Simulation summary

RhAu8 in I4/mmm by PBEsol → near-Fermi-level density of states (DOS, window half-width ≈ 0.2 eV) 0.507 states/eV per atom
NbIr in P4/mmm, Lu substituting for Nb, 6.25% Lu by r2SCAN → near-Fermi-level density of states (DOS, window half-width ≈ 0.4 eV) 0.790 states/eV per atom
In4NP3, slab model of the (11-20) surface, ca. 10 Å thick, outermost phosphorus exchanged for arsenic by LDA → E_vac − E_CBM 4.62 eV
Fe2Co5Pt in R3m by PET-OMat-S (machine-learned potential) → E_f 0.05 eV atom⁻¹
FeCo3 in I4/mmm, tetragonal, neutral vacant iron site (Va_Fe), supercell of 32 atoms, under cobalt-rich conditions by PBEsol → defect formation enthalpy ΔH_f 2.26 eV
Ca3Mg7In4 in P-1, triclinic, neutral interstitial hydrogen atom (H_i), 28-atom host supercell by vdW-DF → near-Fermi-level density of states (DOS, window half-width ≈ 0.4 eV) 0.448 states/eV per atom
Ga5Al2As7 in Imm2, orthorhombic, neutral vacant aluminum site (Va_Al), 28-atom simulation cell, with respect to the elemental phases by r2SCAN → defect formation enthalpy ΔH_f 4.17 eV
CdZnGeO4 in Cmcm, neutral O vacancy (4-fold site), 28-atom cell, from the pure elements by HSE06 → defect formation enthalpy ΔH_f 3.76 eV